Simulation summary

tetragonal TaO₂(100)/hexagonal MoS₂(0001) was studied in r²SCAN+rVV10 (remark: this method failed a lab check: work of separation), where its work of separation equals 0.299 J m⁻².
cubic Pt(111)/cubic Co(111) was studied in r²SCAN+rVV10, where its work of separation equals 4.67 J m⁻², its shortest interfacial contact distance equals 2.39 Å and its work function of Pt minus that of Co equals 0.565 eV.
Within a dielectric-dependent hybrid + spin-orbit coupling, the junction between β-(AlₓGa₁₋ₓ)₂O₃ (x = 0.375) and β-AlₓIn₁₋ₓGaO₃ (x = 0.5), coherently strained to (010)-oriented β-Ga₂O₃ is found to have a ΔEc (β-Al₀.₅In₀.₅GaO₃ relative to β-Al₀.₇₅Ga₁.₂₅O₃) of -0.878 eV, a calculated energy gap of β-Al₀.₇₅Ga₁.₂₅O₃ of 5.78 eV and a calculated energy gap of β-Al₀.₅In₀.₅GaO₃ of 4.69 eV.
Within r²SCAN+rVV10, P21/c XeF3(010) on F-43m NbFeSb(110) is found to have a work of separation of 3.90 J m⁻², a shortest interfacial contact distance of 1.88 Å and an interface dipole of 3.02 eV.
rhombohedral NiS(11-20)/rhombohedral RbErS₂(10-14) was studied in r²SCAN+rVV10 (remark: this method failed a lab check: work of separation), where its work of separation equals 0.492 J m⁻².
As₂PSr in C2/m, No. 12 was studied in r2SCAN meta-GGA, where its heat of formation equals -0.74 eV/atom.
Within r²SCAN+rVV10, cubic Ag(111)/rhombohedral KBrO₃(11-20) is found to have a shortest interfacial contact distance of 2.46 Å and an interface dipole of 0.810 eV.
cubic Cu₃VSe₄(110)/cubic Si(110), coincidence cell 2 was studied in r²SCAN+rVV10, where its work of separation equals 1.18 J m⁻², its shortest interfacial contact distance equals 2.27 Å and its interface dipole equals -0.814 eV.